Simulation summary

With PET-OMat-S (machine-learned potential), we obtain for orthorhombic Sc₂AlGa [Amm2, No. 38] (remark: doubtful: the cell and its end members may not have kept one structure) an energy of mixing ΔE_mix (reference states: ScGa and ScAl, both in space group Cmcm) of 12.11 meV atom⁻¹.